Calculated properties

PW91 run on lithium thiophosphate (Li3PS4) (I-42m, tetragonal), (1 0 0) facet, 13.9 Å film finished: E_vac − E_CBM = 3.6 eV
r2SCAN+D4 run on CaH4CdO4 (P2/m), sheet, 3 layers finished: E_vac − E_CBM = 1.5 eV
DFT (PBEsol) run on wurtzite silicon carbide, (10-10) facet, 10.7 Å film, hydrogen-capped finished: E_vac − E_CBM = 2.4 eV
HSEsol run on Bi2Te2Se, neutral Bi antisite on the Se site in a sheet, 35-atom cell finished: E_vac − E_CBM = 5.3 eV
PBE0@PBE run on ordered SnSe0.5S1.5 (P-3m1, trigonal), isolated sheet, 1 layer finished: E_vac − E_CBM = 4.7 eV
r2SCAN+rVV10 run on rutile hafnia, (1 1 0) facet, 13.8 Å film finished: E_vac − E_CBM = 3.5 eV [experimental value: HfO2 (phase not stated): electron affinity = 2.5 eV]
DFT-LDA run on ordered Sn0.25Ge0.75Se0.5Te0.5 (Cm, monoclinic), (0 1 0) facet, 8.2 Å film finished: E_vac − E_CBM = 4.2 eV
LAK run on Li2ZrF6 (P-31m), (10-10) surface, 8.6 Å film finished: E_vac − E_CBM = 1.8 eV
DFT (PBEsol) run on ordered Ge0.5Si0.5O2 (P2_1/c, monoclinic), (0 0 1) facet, 9.4 Å film finished: E_vac − E_CBM = 4.7 eV
DFT-LDA run on ordered Al0.75Ga0.25Te0.5Se0.25S0.25, isolated sheet (remark: doubtful) finished: E_vac − E_CBM = 4.0 eV
DFT (r2SCAN) run on KLaHf2O6 (I-42m, tetragonal), (1 0 0) facet, 11.4 Å film finished: E_vac − E_CBM = 1.9 eV
DFT-LDA run on GaAl2P3 (I-4m2, tetragonal), (1 0 0) facet, 5.8 Å film finished: E_vac − E_CBM = 5.3 eV
DFT (r2SCAN) run on SnSi5 (Imm2, orthorhombic), (0 1 0) facet, 17.8 Å film, hydrogen-capped finished: E_vac − E_CBM = 3.7 eV
DFT (PBEsol) run on AlBN2 (R3m), (11-20) surface, 5.7 Å film (remark: doubtful: the cells may differ in a second way, such as a distortion that only some of them made, so their differences needn't come from the stated change) finished: E_vac − E_CBM = 2.7 eV
HSE06@PBE run on alpha-quartz silica, (0001) facet, 9.1 Å film finished: E_vac − E_CBM = 4.1 eV [experimental value: SiO2 (amorphous): electron affinity = 0.9 eV (300 K, approximate)]
WC run on 2H-CuAlO2 (P63/mmc), (11-20) surface, 4.3 Å film finished: E_vac − E_CBM = 3.5 eV
HSEsol run on HgZnS2 (P3m1), (11-20) surface, 7.9 Å film finished: E_vac − E_CBM = 4.1 eV
DFT-LDA run on ordered W0.5Mo0.5O3 (Pm, monoclinic), isolated sheet, 2 layers (remark: doubtful) finished: E_vac − E_CBM = 8.4 eV
SCAN run on zinc-blende aluminum antimonide, (1 1 0) facet, 6.6 Å film finished: E_vac − E_CBM = 4.9 eV [experimental value: electron affinity = 3.6 eV (single crystal, (110) face, 300 K)]
DFT (PBEsol) run on ScInN2 (C2/m), (100) surface, 6.9 Å film finished: E_vac − E_CBM = 2.8 eV
hybrid DFT (HSE06) run on AlB3N4 (P3m1), (11-20) surface, 5.4 Å film finished: E_vac − E_CBM = 2.6 eV
DFT (PBE) run on rhombohedral tungsten disulfide, isolated sheet, 1 layer finished: E_vac − E_CBM = 3.6 eV
DFT (PBE) run on Al4C2Si, thin film exposing the (11-20) face, about 7 Å thick (on the ordered crystal's own axes), with Sn for the outermost Si finished: E_vac − E_CBM = 4.1 eV
hybrid DFT (HSE06) run on In2Ga2TeSe3, sheet (remark: doubtful) finished: E_vac − E_CBM = 3.7 eV